DFT results

cubic CoRh2 (space group Fm-3m, No. 225) was studied in optB86b-vdW (remark: doubtful: it includes the strain energy of another functional's geometry), where its formation energy equals 0.51 eV/atom.
Within rev-vdW-DF2, trigonal HfSe4W (space group P3m1, No. 156) is found to have a formation energy of -0.75 eV/atom.
Within MACE-MPA-0 (machine-learned potential), orthorhombic CGeHf2 (space group Imm2, No. 44) is found to have a formation energy of -0.17 eV/atom.
tetragonal AlO6ScY2 (space group I4/m, No. 87) was studied in MACE-MPA-0 (machine-learned potential), where its formation energy equals -3.45 eV/atom.
HfZr4C2N3 (space group R-3m) was studied in PET-OMat-S (machine-learned potential), where its formation energy equals -1.51 eV/atom.
Within PBE+U, orthorhombic F11Mn6O (space group Amm2, No. 38) is found to have a formation energy of -2.85 eV/atom.
monoclinic AgLiP2Se6 (space group C2, No. 5) was studied in DFT-PBEsol, where its formation energy equals -0.23 eV/atom.
Within rev-vdW-DF2, rhombohedral C5Si4Ti2 (space group R-3m, No. 166) (remark: doubtful: it includes the strain energy of another functional's geometry) is found to have a formation energy of -0.25 eV/atom.
WLi (space group Pmma) was studied in SevenNet-l3i5 (machine-learned potential), where its formation energy equals 0.62 eV/atom.
tetragonal AlCoCuPt (space group P4mm, No. 99) was studied in PET-OMat-S (machine-learned potential), where its formation energy equals -0.26 eV/atom.
hexagonal gallium monotelluride (space group P63/mmc, No. 194) was studied in rev-vdW-DF2, where its formation energy equals -0.14 eV/atom. When GaTe (C2/m) is measured, the formation enthalpy is -78 kJ/mol (298 K, calorimetry).
Within DFT-PBEsol, trigonal N3V2 (space group P-3m1, No. 164) is found to have a formation energy of -0.97 eV/atom.